DFT results

DFT (PBEsol) predicts that HfCSi4N8 (Pm) has a mean distance from the C site to its 4 nearest neighbours of 1.592 Å.
RPBE predicts that MnSe (P63/mmc) has a largest spin moment on one atom of 3.964 μB.
DFT-LDA gives a 2D sheet of VSeTe (uniaxial strain of +3% in the sheet plane, transverse to the shortest primitive vector, no Poisson relaxation) a net moment of 0.19 μB per atom.
MACE-MPA-0 (machine-learned potential) predicts that MnHgS2 (P3m1) (remark: not the ground state) has a bulk modulus of 47 GPa.
DFT (PBEsol) gives EuIn2As2 (P63/mmc) (+2% uniaxial strain along [1-100]) a largest spin moment on one atom of 6.764 μB, an energy relative to the unstrained cell of 2.268 meV/atom and a uniaxial stress, positive in tension of 1.373 GPa.
DFT (PBE) predicts that a sheet of GeSnSe4 has an electron affinity of 5.55 eV.
DFT (PBE) gives tetrachlorostannane (P2/c) a calculated band gap of 2.11 eV.
revTPSS predicts that Fe2IrNi5 (I4/mmm) (under an applied pressure of 16 GPa) has a net moment of 1.19 μB per atom.
DFT (PBEsol) predicts that a 2D sheet of NbSnSe2Te2 (isotropic in-plane strain of +4.8%) (remark: doubtful) has a work function of 5.18 eV.
DFT (PBEsol) gives pyrite-type platinum diphosphide (Pa-3) (remark: without LO-TO splitting) a top optical phonon of 494 cm⁻¹.
DFT (PBE) predicts that In3Cu5O4 (C2) (remark: doubtful: it includes the strain energy of another functional's geometry) has an energy of formation of -0.44 eV per atom.
RPBE predicts that Ba2SrSn3O9 (P4/mmm) (remark: doubtful: it includes the strain energy of another functional's geometry) has an energy of formation of -1.97 eV per atom.
DFT (PBE) gives La2FeAlO6 (P4/mmm) a net moment of 0.25 μB per atom.
PBE0@PBE gives HfZrS4 (P2/m) (under biaxial strain of +2% in the (100) plane, other dimensions fixed) a calculated band gap of 2.47 eV.
DFT (PBEsol) predicts that LuCuSn (P6_3mc) has a volume of 19.8 Å³ per atom.
PW91 gives fluorite-type lutetium dihydride (Fm-3m) a density of states within about 0.2 eV of the Fermi level of 0.193 states/eV per atom, a mean Fermi velocity of 7.154 10⁵ m/s, a Drude plasma energy (mean over directions) of 5.122 eV and a resistivity times mean free path, ρλ (mean over directions) of 13.73 10⁻¹⁶ Ω m².